Simulation summary

When ZnGa4As4S (space group R3m, #160) is calculated with DFT-LDA, the heat of formation is -0.43 eV per atom.
When AuCu2Ag (space group Pmmm, #47) is calculated with HSE (remark: doubtful: it includes the strain energy of another functional's geometry), the heat of formation is -0.01 eV per atom.
We ran r²SCAN on BaAg2Sn3 (space group P6/mmm, #191) and found that its heat of formation is -0.28 eV per atom.
We ran HSE on Y2Se3 (yttrium(III) selenide) (space group R-3c, #167) and found that its heat of formation is -2.14 eV per atom.
When GaAlSb2 (space group P21/m, #11) is calculated with SCAN (remark: doubtful: it includes the strain energy of another functional's geometry), the heat of formation is -0.07 eV per atom.
We ran r²SCAN on BeCd2Zn2Se5 (space group Imm2, #44) and found that its heat of formation is -0.79 eV per atom.
We ran WC on Rb2HgSe (space group Fm-3m, #225) and found that its heat of formation is -0.73 eV per atom.
When TiNbAl (space group Imm2, #44) is calculated with RPA@r2SCAN, the heat of formation is -0.24 eV per atom.